Task: estimate the revPBE+D3 result for GeSi3O8 in P-4m2.
Answer: mean electron effective mass 1.08 electron masses

Q: What does WC give for hexagonal ordered Ge$_{0.5}$Si$_{0.5}$O$_{2}$ in P6$_{3}$, No. 173 (at 6 GPa)?
A: The mean electron effective mass is 0.54 electron masses.